{"compound": "periodically repeated stack of (001)-oriented TiO2 and SiO2 layers on a common anatase lattice", "system": "3 and 1 cation planes in turn, stress-free, space group C2, the ideal anatase cell's axes a ≤ b, single domain at 0 K and fixed strain", "method": "DFT-LDA", "remark": "the same calculation in r2SCAN+rVV10 missed its lab check", "mean static dielectric constant ε0": 17.9, "cross-plane static dielectric constant κ": 14.2, "zero-frequency relative permittivity along a": 19.7, "total (electronic + ionic) dielectric constant along b": 19.7, "static relative permittivity along the c axis": 14.3}
{"compound": "rutile-based superlattice of TiO2 and HfO2 layered parallel to the (001) plane", "system": "5/1 periodicity in cation planes, lattice fixed at its zero-stress parameters, space group C2/m, directions as in ideal rutile with a ≤ b, single domain at T = 0 K", "method": "DFT-LDA", "remark": "the same calculation in r2SCAN+rVV10 missed its lab check; the rutile cell can't hold a distortion that may lower it; undoped rutile TiO2 comes out much too soft", "mean static dielectric constant ε0": 321, "cross-plane static dielectric constant κ": 337, "zero-frequency relative permittivity along a": 313, "total (electronic + ionic) dielectric constant along b": 313, "static relative permittivity along the c axis": 337}
{"compound": "TiO2 (rutile)", "system": "(110) film at +2% biaxial strain, space group Ima2, the ideal rutile cell's axes a ≤ b, single domain at 0 K and fixed strain", "method": "DFT (PBEsol)", "remark": "the same calculation in r2SCAN+rVV10 missed its lab check; functionals disagree on how polar it is; the cell is polar, so this may be a frozen ferroelectric's response; undoped rutile TiO2 comes out much too soft", "mean static dielectric constant ε0": 338, "static out-of-plane permittivity": 147, "zero-frequency relative permittivity along a": 160, "total (electronic + ionic) dielectric constant along b": 160, "static relative permittivity along the c axis": 690}
{"compound": "rutile-based superlattice of TiO2 and SiO2 layered parallel to the (100) plane", "system": "2 and 1 cation planes in turn, stress-free, space group Pnnm, the ideal rutile cell's axes, single domain at 0 K and fixed strain", "method": "DFT-LDA", "remark": "the same calculation in r2SCAN+rVV10 missed its lab check; undoped rutile TiO2 comes out much too soft", "mean static dielectric constant ε0": 49.6, "cross-plane static dielectric constant κ": 29.8, "zero-frequency relative permittivity along a": 29.8, "total (electronic + ionic) dielectric constant along b": 27.0, "static relative permittivity along the c axis": 92.1}
{"compound": "tetragonal (P42/nmc) Hf0.5Zr0.5O2 with La on 6.25% of the cation sites, Sc on 6.25% of the cation sites and compensating vacancies on 3.12% of the O sites", "system": "stress-free, one quasi-random Hf14Zr14La2Sc2O62 cell", "method": "DFT-LDA", "remark": "the same calculation in r2SCAN+rVV10 missed its lab check; the tetragonal cell is distorted, and is tetragonal only on average", "average clamped static dielectric constant": 32.8, "lowest principal low-frequency permittivity at constant strain, electronic plus ionic": 23.6, "intermediate principal static κ at fixed strain": 34.6, "ε_max^S (static, largest principal value)": 40.1}
{"compound": "t-Hf0.5Zr0.5O2 (space group P42/nmc) co-doped with 6.25% Gd and 6.25% Sc on cation sites plus 3.12% compensating V_O per O site", "system": "zero stress, one Hf14Zr14Gd2Sc2O62 special quasirandom structure (SQS)", "method": "DFT (r2SCAN)", "remark": "the same calculation in r2SCAN+rVV10 missed its lab check; the tetragonal cell is distorted, and is tetragonal only on average", "average clamped static dielectric constant": 36.6, "lowest principal low-frequency permittivity at constant strain, electronic plus ionic": 21.9, "intermediate principal static κ at fixed strain": 36.0, "ε_max^S (static, largest principal value)": 51.8}
{"compound": "TiO2 in the rutile structure with La on 2 of the Ti sites and Cl on 2 of the O sites in 8 formula units", "system": "lowest-energy ordering found, stress-free lattice, symmetry P1, ideal rutile axes chosen so that a ≤ b, single domain, mechanically clamped response at 0 K", "method": "DFT-LDA", "remark": "the same calculation in r2SCAN+rVV10 missed its lab check; the rutile cell is probably only metastable; the rutile cell is partly reconstructed; undoped rutile TiO2 comes out much too soft", "mean static dielectric constant ε0": 25.6, "zero-frequency relative permittivity along a": 27.1, "total (electronic + ionic) dielectric constant along b": 26.9, "static relative permittivity along the c axis": 22.9}
{"compound": "tetragonal P42/nmc ZrO2 with Si and Ce substituting 6.25% and 6.25% of the cations, respectively", "system": "zero stress, one Zr28Si2Ce2O64 special quasirandom structure (SQS)", "method": "DFT (r2SCAN)", "remark": "the same calculation in r2SCAN+rVV10 missed its lab check; the tetragonal cell is distorted, and is tetragonal only on average; the cell is held, and may deform if free", "average clamped static dielectric constant": 40.2, "lowest principal low-frequency permittivity at constant strain, electronic plus ionic": 20.3, "intermediate principal static κ at fixed strain": 47.0, "ε_max^S (static, largest principal value)": 53.3}